DFT (r2SCAN) gives diffusion of the pair of substitutional Mg and a vacancy on Al sites along the Σ3 (111)[1-10] symmetric tilt grain boundary in CsCl-type IrAl (remark: not checked against measurements) a migration barrier (along [1-10]) of 1.48 eV, a migration barrier (along [11-2]) of 1.48 eV, a migration barrier in the easiest direction minus the bulk's of -1.40 eV and a migration barrier in the easiest direction minus the bulk's, plus the segregation energy of 0.31 eV.
DFT (r2SCAN) predicts that a Ga atom (bonded to 5 O; 3.92 Å from the defect) at an O vacancy with one H 2.9 Å away (charge -1; as H on metal; the missing O was bonded to 2 In and 2 Ga; the metals nearest to the vacant site are Zn at 0.9 Å, In at 2.2 Å, In at 2.4 Å, Ga at 2.6 Å and Zn at 3.4 Å) in a-InGaZnO (In:Ga:Zn = 2:3:1) (remark: such values missed their lab check; a learned potential made the glass; metals trap two of the electrons, and in HSE06 such forms are almost never as stable as charge +1) has a quadrupole coupling C_Q of ⁷¹Ga of 15.2 MHz and a field-gradient asymmetry η of 0.25.